Simulation summary

Task: estimate the DFT (r2SCAN) result for a neutral Zr vacancy (site 1 of 3) in HfZr3NbN5 in R3m (30-atom cell, from the pure elements).
Answer: ΔEf 2.08 eV